Calculated properties

At the r2SCAN level, Ge(SO3)2 [P21/c] shows an electron Frohlich coupling of 2.06, an electron polaron binding of 162 meV, an electron polaron mass of 0.96 m_e, a hole Frohlich coupling of 7.33 and a mean longitudinal polar phonon of 77 meV.
According to r2SCAN, SrLa3MgAlO8 [Amm2] has an electron Frohlich coupling of 2.50, an electron polaron binding of 152 meV, an electron polaron mass of 1.0 m_e, a hole Frohlich coupling of 4.92, a hole polaron binding of 303 meV and a mean longitudinal polar phonon of 58 meV.
At the r2SCAN level, scheelite-type lutetium orthovanadate [I41/a] shows an electron Frohlich coupling of 3.48, an electron polaron binding of 231 meV, an electron polaron mass of 5.5 m_e, a hole Frohlich coupling of 3.86, a hole polaron binding of 258 meV and a hole polaron mass of 9.7 m_e.
According to r²SCAN+rVV10 and r²SCAN, Cd2ZnTe3 [Cc] has an electron Frohlich coupling of 0.279, an electron polaron binding of 6.1 meV, an electron polaron mass of 0.10 m_e, a hole Frohlich coupling of 0.638, a hole polaron binding of 14 meV and a mean longitudinal polar phonon of 22 meV.
At the r2SCAN level, gamma-CaP2O6 [Cc] shows an electron Frohlich coupling of 2.64, an electron polaron binding of 181 meV, an electron polaron mass of 0.94 m_e and a mean longitudinal polar phonon of 66 meV.
At the r2SCAN level, ordered Mg2.5Zn0.5N2 [Pmmn] shows an electron Frohlich coupling of 0.752, an electron polaron binding of 47 meV, an electron polaron mass of 0.21 m_e, a hole Frohlich coupling of 2.44, a hole polaron binding of 153 meV and a hole polaron mass of 2.6 m_e.
At the r²SCAN+rVV10 and r²SCAN level, Tl(IO3)3 [R-3] shows an electron Frohlich coupling of 4.02, an electron polaron binding of 156 meV, an electron polaron mass of 4.1 m_e and a mean longitudinal polar phonon of 37 meV.
At the r²SCAN+rVV10 and r²SCAN level, Ba2AuP [Fm-3m] shows an electron Frohlich coupling of 0.372, an electron polaron binding of 9.7 meV, an electron polaron mass of 0.18 m_e and a mean longitudinal polar phonon of 26 meV.